DFT results

Fe2V3Sb(PO4)6 (space group P1) was studied in r2SCAN+U, where its cell volume per atom equals 12 A^3/atom. Within r2SCAN+rVV10, Rb3GdP2S8 (space group P21) is found to have a 4p-projected electron count per Rb site in the occupied bands of 6.0, a mean energy of the filled rubidium 4p states measured from the valence band edge of -10.23 eV, a 5d-projected electron count per Gd site in the occupied bands of 1.8, a 4f-projected electron count per Gd site in the occupied bands of 7.1, a mean energy of the filled gadolinium 4f states measured from the valence band edge of -4.57 eV and a 3p-projected electron count per P site in the occupied bands of 2.8.